Computed values

With PBEsol (partly with r2SCAN force constants) + T-matrix and Boltzmann transport, we obtain for a Cr dopant on a B site in cubic BAs (charge state +1, 2 unpaired electrons, free-carrier scattering neglected) (remark: the same calculation in r2SCAN missed its lab check on dopants that give free carriers; leaves out scattering by the defect's spin or reorientation; from a small supercell, whose images affect the defect strongly) a lattice thermal conductivity at 300 K (1e17 defects/cm³) of 1230 W/(m K), a lattice thermal conductivity at 300 K (1e18 defects/cm³) of 1020 W/(m K), a lattice thermal conductivity at 300 K (1e19 defects/cm³) of 456 W/(m K) and a lattice thermal conductivity at 300 K (1e20 defects/cm³) of 124 W/(m K).
With ωB97M-V/SMD//B3LYP-D4, we obtain for the second intermediate in the aqueous cleavage of the In-O bond of In(OH)2(H2O)-OSn(OH)3 (a cluster model of an oxide of In, Ga, Zn or Sn, such as IGZO or ITO) by H2O2 (keeping its O-O bond) (3 further explicit waters, etchant at 1 mol/L, a path on which the metal first binds the new group; at this point: with the bond whole and a new group other than water on the metal) a In-O Wiberg bond order (bond to the leaving group) of 0.35, an intrinsic atomic orbital charge on the central In of 1.56 e and an intrinsic atomic orbital charge on the leaving O of -0.88 e.
With DFT (PBEsol), we obtain for a 5-atom Cu cluster on Rh(111) (unreacted with the surface) (remark: the same calculation in r2SCAN+rVV10 missed its lab check) an energy of the heaped or upright form less the flat-lying form of 0.95 eV.
Calculations on gaseous As(NMe2) (name: (dimethylamido)arsenic) with r2SCAN-D4//ωB97X-D3(BJ) (remark: not checked against measurements) yield an anion vertical detachment energy of 0.82 eV.
With transition-state theory on ωB97M(2)//PBE0-D3(BJ), we obtain for the gas-phase reaction SeH(vinyl) → Se + C2H4 (remark: not checked against measurements; the products need a change of spin) a log10 of the high-pressure rate constant in s⁻¹ (200 °C) of -8.5, a log10 of the high-pressure rate constant in s⁻¹ (300 °C) of -4.7 and a log10 of the high-pressure rate constant in s⁻¹ (400 °C) of -2.0.
Calculations on the isolated neutral Pt–Hg diatomic system (lowest-lying state found, classical elastic scattering, repulsive part of the interaction, vs. relative kinetic energy) with scalar-relativistic MP2 (remark: not checked against measurements) yield a momentum-transfer cross section (at 100 eV) of 5.95 Å² and a momentum-transfer cross section (at 300 eV) of 3.98 Å².
Calculations on an O atom (bonded to 4 In; 3.13 Å from the defect) at an O vacancy holding two H (charge +2; as one H on metal and a hydroxyl; the missing O was bonded to 4 In; nearest metals In at 2.1 Å, In at 2.2 Å, In at 2.3 Å, In at 2.6 Å and In at 3.6 Å) in a-In-Ga-O (cation ratio In:Ga = 2:1) with DFT (r2SCAN) (remark: such values missed their lab check; a learned potential made the glass) yield a quadrupole coupling C_Q of ¹⁷O of 2.36 MHz and a field-gradient asymmetry η of 0.60.
Calculations on a Ga atom (neighbours O at 1.85, 1.91, 2.00, 2.01 and 2.06 Å; nearest metal In at 3.03 Å; 2.21 Å from the defect) at interstitial H (charge 0; as H on metal; nearest metals Zn at 1.8 Å, Ga at 2.2 Å, Zn at 2.4 Å, Zn at 2.6 Å and Ga at 2.7 Å) in amorphous phase of InGaZnO4 (3 K/ps quench) with HSE06 on r2SCAN geometries (remark: a learned potential made the glass; this form is never the stable one in HSE06) yield a net s spin on the atom (in its PAW sphere) of -0.005 electrons, a net p spin on the atom (in its PAW sphere) of -0.006 electrons and a net d spin on the atom (in its PAW sphere) of 0.002 electrons.